Computed values

r2SCAN+rVV10 gives Cs2NaYSb2 [Ibam] a rms displacement at 298 K (Cs, a) of 0.176 Å, a rms displacement at 298 K (Cs, b) of 0.161 Å, a rms displacement at 298 K (Cs, c) of 0.183 Å, a rms displacement at 298 K (Na, a) of 0.144 Å, a rms displacement at 298 K (Na, b) of 0.173 Å and a rms displacement at 298 K (Na, c) of 0.165 Å.